| Formula | Symmetry | System | Functional | Remark | Result | experiment |
|---|---|---|---|---|---|---|
| In3AlN3As | No. 8 | - | revTPSS | doubtful: the gap is so narrow that the bands may be crossed or inverted | computed smallest direct gap 0.132 eV | - |
| MgBeZn2O4 | No. 121 | - | QSGW | - | computed band gap 5.7 eV | - |
| Al8NP7 | P-4m2 | - | r²SCAN | - | lowest optical phonon at the zone centre (negative if imaginary) 134.0 cm⁻¹; mean lattice thermal conductivity at 300 K 54.13 W/(m K); lattice thermal conductivity across the c axis at 300 K 54.49 W/(m K); lattice thermal conductivity along the c axis at 300 K 53.42 W/(m K); mean lattice thermal conductivity at 300 K with a single isotope of each element 54.14 W/(m K) | - |
| InSbSe3 | Cmc21 | +3% uniaxial strain along [100] | r2SCAN+D3(BJ) | - | longest distance from Se to its first shell of neighbours 3.070 Å; mean transverse strain -1.261 % | - |
| BaO2 | Cmcm | -1.2% uniaxial strain along [010] | GAM | doubtful: it relaxed to a cell whose proportions differ from the given one's by over 8% | static dielectric constant 9 | unstrained BaO2 (I4/mmm): static permittivity = 10.7 (298 K, at 2 MHz) |
| Ti4RhIn | P4/mmm | - | MACE-MPA-0 (machine-learned potential) | - | bulk modulus 126 GPa | - |
| Sr2YAgS4 | No. 10 | - | DD-RSH-CAM | - | computed band gap 2.5 eV | - |
| K2CsOBr | No. 123 | - | GAM | - | lowest optical phonon at the zone centre (negative if imaginary) -35.13 cm⁻¹ | - |
| YIrSi3 | No. 107 | - | PET-OMat-S (machine-learned potential) | - | formation energy -0.8 eV/atom | - |
| HgGaSTe | No. 164 | - | LDA | - | formation energy -0.3 eV/atom | - |
| V3ZrS5Te3 | No. 156 | in the unit cell of Hf3ZrS5Te3 | rVV10 | - | density of states within about 0.4 eV of the Fermi level 0.773 states/eV per atom; spin polarisation near the Fermi level 72.00 %; largest spin moment on one atom 1.435 μB | - |
| CoNi3Mn4 | No. 229 | - | mBEEF | - | density of states within about 0.4 eV of the Fermi level 0.251 states/eV per atom; spin polarisation near the Fermi level 33.77 %; largest spin moment on one atom 3.705 μB | - |
| TaSn3Se8 | No. 10 | - | rVV10 | - | volume 27 Å³/atom | - |
| Sb3GaSe2S2Te2 | No. 8 | - | r2SCAN+D3(BJ) | - | hole mass (harmonic mean over directions) 0.482 m_e; shear modulus (Hill average) 16.60 GPa; Young's modulus (Hill average) 41.80 GPa; highest zone-centre vibration of the computed cell 271.2 cm⁻¹; energy of mixing from Sb3GaSe4Te2 and Sb3GaS4Te2 in the Cm structure -4.624 meV/atom; Poisson's ratio (Hill average) 0.259 | - |
| Zr3TiO8 | P-43m | - | MACE-MPA-0 (machine-learned potential) | - | formation energy -3.4 eV/atom | - |
| Al2BiPTe4 | No. 10 | - | r²SCAN | - | density of states within about 0.2 eV of the Fermi level 0.415 states/eV per atom | - |